DFT results

DFT (PBEsol) gives Mg$_2$Zr$_2$Ga in #139 an electronic DOS in a window of about ±0.2 eV centered on the Fermi energy of 0.616 states/eV per atom, a G$_{Hill}$ of 35.03 GPa, a VRH Young's modulus of 90.09 GPa, an elastic modulus C$_{11}$ of 109.7 GPa, an elastic modulus C$_{12}$ of 64.41 GPa and an elastic modulus C$_{13}$ of 43.16 GPa.

HSE06 hybrid DFT gives BaZn$_3$Al in #107 an electronic DOS in a window of about ±0.2 eV centered on the Fermi energy of 0.481 states/eV per atom, a G$_{Hill}$ of 21.15 GPa, a VRH Young's modulus of 54.69 GPa, an elastic modulus C$_{11}$ of 88.89 GPa, an elastic modulus C$_{12}$ of 6.18 GPa and an elastic modulus C$_{13}$ of 37.84 GPa.

DFT (PBEsol) gives Ti$_4$NO in #10 an electronic DOS in a window of about ±0.2 eV centered on the Fermi energy of 0.733 states/eV per atom, a G$_{Hill}$ of 96.99 GPa, a VRH Young's modulus of 249.2 GPa, a Poisson's ratio ν$_H$ in the Hill approximation of 0.285, a speed of sound (longitudinal, polycrystalline) of 7.936 km/s and a v$_t$ (polycrystal) of 4.354 km/s.

DFT (PBEsol) predicts that Ir5InAl4 in P4/mmm has an electronic DOS in a window of about ±0.2 eV centered on the Fermi energy of 0.240 states/eV per atom, a G$_{Hill}$ of 110.2 GPa, a VRH Young's modulus of 285.2 GPa, an elastic modulus C$_{11}$ of 401.0 GPa, an elastic modulus C$_{12}$ of 132.3 GPa and an elastic modulus C$_{13}$ of 169.6 GPa.

r2SCAN meta-GGA gives LuIr in #194 (+2.4% uniaxial strain along [0001], other dimensions held) an electronic DOS in a window of about ±0.2 eV centered on the Fermi energy of 0.920 states/eV per atom, an average Fermi velocity of 3.306 10⁵ m/s, a strain energy of 7.518 meV per atom and a stress along the uniaxial loading direction (positive for tension) of 4.514 GPa.

r2SCAN meta-GGA predicts that Ag$_2$NiO$_2$ in #166 has an electronic DOS in a window of about ±0.2 eV centered on the Fermi energy of 0.402 states/eV per atom, a spin polarisation near the Fermi level of 79.91 % and a largest single-site spin moment (m$_{max}$) of 1.018 Bohr magnetons.

rVV10 gives Mg$_4$AlSn in #123 an electronic DOS in a window of about ±0.2 eV centered on the Fermi energy of 0.370 states/eV per atom.

r2SCAN meta-GGA predicts that ZrAuAl in #194 has an electronic DOS in a window of about ±0.2 eV centered on the Fermi energy of 0.668 states/eV per atom.

rev-vdW-DF2 gives ScPtZn in #107 an electronic DOS in a window of about ±0.2 eV centered on the Fermi energy of 0.377 states/eV per atom and an average Fermi velocity of 4.734 10⁵ m/s.

DFT (PBEsol) gives TlInS in Cmcm (on the lattice of KInS) an electronic DOS in a window of about ±0.2 eV centered on the Fermi energy of 0.122 states/eV per atom.

DFT-LDA predicts that PdSn$_2$ in #225 has an electronic DOS in a window of about ±0.2 eV centered on the Fermi energy of 0.377 states/eV per atom, an average Fermi velocity of 9.717 10⁵ m/s, a G$_{Hill}$ of 24.06 GPa, a VRH Young's modulus of 66.90 GPa, an elastic modulus C$_{11}$ of 137.9 GPa and an elastic modulus C$_{12}$ of 83.26 GPa.

WC predicts that Hf$_2$TiN$_2$ in #166 (on the lattice of Hf2ZrN2) has an electronic DOS in a window of about ±0.2 eV centered on the Fermi energy of 0.530 states/eV per atom.

HSE06 hybrid DFT predicts that Al$_2$TaC$_3$ in #164 (+2% biaxial strain in the (10-10) plane) has an electronic DOS in a window of about ±0.2 eV centered on the Fermi energy of 0.213 states/eV per atom, a strain energy of 11.07 meV per atom and an average in-plane normal stress (+ tensile, − compressive) of 8.723 GPa.

SCAN+rVV10 gives Au$_2$SnGeTe$_4$ in #42 (on the lattice of Ag2SnGeTe4) an electronic DOS in a window of about ±0.2 eV centered on the Fermi energy of 0.132 states/eV per atom.

rMS-RPBEl gives ScNbCo4 in F-43m (+2% biaxial strain in the (110) plane, other dimensions held) an electronic DOS in a window of about ±0.2 eV centered on the Fermi energy of 1.332 states/eV per atom, a strain energy of 13.78 meV per atom and an average in-plane normal stress (+ tensile, − compressive) of 8.539 GPa.

revTPSS gives Pd$_3$Cd in #221 an electronic DOS in a window of about ±0.2 eV centered on the Fermi energy of 0.937 states/eV per atom.